DFT results

compound & symmetry & case & theory & mean density of states in a window of roughly ±0.4 eV centred on E$_{F}$ [states/eV per atom] \\
\hline
ordered Cr$_{3}$Sn$_{0.5}$Si$_{0.5}$ & P$\bar{3}$, no. 147 & - & HSE06 & 0.549 \\
In4HgTe3 & P2/c & - & LDA & 0.367 \\
BaRhSi & P2$_{1}$3, no. 198 & -2% biaxial strain parallel to (110) & rMS-RPBEl & 0.672 \\
Y6AgIn5 & Cmmm & +1.6% uniaxial strain along [001], other dimensions held & r²SCAN & 0.579 \\